Calculated properties

| compound | system | method | remark | result |
|---|---|---|---|---|
| α-cristobalite SiO2(101) with 4.9 single silanols per nm² | reaction O-Cr(acac)2* + H2O → O-Cr(OH)(acac)* + Hacac (co-reactant's ligand exchange; following O-H* + Cr(acac)3 → O-Cr(acac)2* + Hacac; the grafted Cr is bonded to one O and one OH of the surface), 1.63 nm² cell | RPBE//r²SCAN+rVV10 | r2SCAN+rVV10 missed its lab check on barriers; a lower path may exist; the saddle may be that of another motion | surface reaction barrier from the adsorbed reactant, E_act 1.10 eV; TS energy vs. separated reactants 0.72 eV; reverse reaction barrier relative to the adsorbed product state 0.06 eV |
| hydroxylated monoclinic (-111) HfO2 with surface densities of 2.3 × 10¹⁴ cm⁻² terminal OH, 2.3 × 10¹⁴ cm⁻² bridging OH and 2.3 × 10¹⁴ cm⁻² H2O | surface Hf atom (bonded to 7 O, and to F of the adsorbate; 2.4 Å below the adsorbate-free surface's top heavy atom) beside reacted XeF2 (split into Xe (with no bond to the surface) and 2 × F (on Hf)), 0.76 nm⁻² coverage | r²SCAN ΔSCF on r²SCAN+rVV10 geometries | its lab check passed, but had no case like this; its calibration, in a metal, may not carry over; other products may be lower; less sure for a transition metal in a compound | Hf 4f7/2 BE (vs. E_vac of the adsorbate-free surface, one-point calibration to experiment) 21.37 eV |